Computed values

We ran r²SCAN on Ba₆Ge₂N in P2₁/c, monoclinic and found that its mean Bader charge (Ba) is 1.09 e, its mean Bader charge (Ge) is -2.17 e and its mean Bader charge (N) is -1.84 e.

We ran r²SCAN+rVV10 on La₄CN in P2/m, monoclinic and found that its mean Bader charge (La) is 0.94 e, its mean Bader charge (C) is -1.97 e and its mean Bader charge (N) is -1.81 e.

When BaSr2CdBr8 in P2/m is calculated with r²SCAN+rVV10, the mean Bader charge (Ba) is 1.58 e, the mean Bader charge (Sr) is 1.60 e, the mean Bader charge (Cd) is 1.13 e and the mean Bader charge (Br) is -0.74 e.

When trirutile copper(II) tantalate is calculated with r²SCAN, the mean Bader charge (Cu) is 1.32 e, the mean Bader charge (Ta) is 3.05 e and the mean Bader charge (O) is -1.24 e.

We ran r²SCAN on Rb2NaEuF6 in I4/m and found that its mean Bader charge (Rb) is 0.91 e, its mean Bader charge (Na) is 0.90 e, its mean Bader charge (Eu) is 2.24 e and its mean Bader charge (F) is -0.83 e.

When Bi₂Pd₈Se in Immm, orthorhombic is calculated with r²SCAN, the mean Bader charge (Pd) is -0.14 e, the mean Bader charge (Bi) is 0.60 e and the mean Bader charge (Se) is -0.09 e.

When NpH₃CPO₅ in P1̄, triclinic is calculated with r²SCAN+rVV10, the mean Bader charge (Np) is 2.94 e, the mean Bader charge (H) is 0.09 e, the mean Bader charge (C) is -0.80 e, the mean Bader charge (P) is 3.66 e and the mean Bader charge (O) is -1.22 e.

When cubic antiperovskite CuNi₃N is calculated with r²SCAN, the mean Bader charge (Ni) is 0.40 e, the mean Bader charge (Cu) is 0.02 e and the mean Bader charge (N) is -1.24 e.

When FeMg₂Ge₂ in C2/m, monoclinic is calculated with r²SCAN, the mean Bader charge (Mg) is 1.59 e, the mean Bader charge (Fe) is -0.26 e and the mean Bader charge (Ge) is -1.46 e.

When Bi₃TeCl₇ in P3m1, trigonal is calculated with r²SCAN+rVV10, the mean Bader charge (Bi) is 1.52 e, the mean Bader charge (Te) is -0.38 e and the mean Bader charge (Cl) is -0.60 e.

When NiBaSi₂ in R3̄m, rhombohedral is calculated with r²SCAN, the mean Bader charge (Ba) is 1.14 e, the mean Bader charge (Ni) is -0.67 e and the mean Bader charge (Si) is -0.23 e.

We ran r²SCAN on Au₃Pd₄Fe in P4/mmm, tetragonal and found that its mean Bader charge (Fe) is 0.78 e, its mean Bader charge (Pd) is -0.12 e and its mean Bader charge (Au) is -0.11 e.

When IrFe₃La₂Ge₄ in P4̄m2, tetragonal is calculated with r²SCAN, the mean Bader charge (La) is 1.52 e, the mean Bader charge (Fe) is 0.23 e, the mean Bader charge (Ir) is -1.14 e and the mean Bader charge (Ge) is -0.65 e.

We ran r²SCAN on Al₇ZnCa₂ in P4̄m2, tetragonal and found that its mean Bader charge (Ca) is 1.37 e, its mean Bader charge (Zn) is -0.82 e and its mean Bader charge (Al) is -0.27 e.

When ordered Ba₀.₂₅Sr₀.₇₅Ag in Im3̄m, cubic is calculated with r²SCAN, the mean Bader charge (Ba) is 1.09 e, the mean Bader charge (Sr) is 1.30 e and the mean Bader charge (Ag) is -1.25 e.

When Ga₄Ir₅Y₂ in Fmmm, orthorhombic is calculated with r²SCAN, the mean Bader charge (Y) is 1.87 e, the mean Bader charge (Ir) is -1.10 e and the mean Bader charge (Ga) is 0.44 e.